Crystal	Space group	Case	Theory	Result
intermetallic Nb3WCo8Al4	Pm-3m, cubic	-	MACE-MPA-0 (machine-learned potential)	frequency of the lowest Γ-point optical mode (negative values denote imaginary frequencies) 42.93 1/cm
intermetallic Nb5Ag2	I4/mmm, tetragonal	(110) biaxial strain, ε = +1.2%	r²SCAN	average DOS within approximately ±0.2 eV of the Fermi level 0.847 states/eV per atom; ΔE vs. the undeformed cell 2.968 meV/atom; direction-averaged in-plane stress σip (positive for tension) 2.338 GPa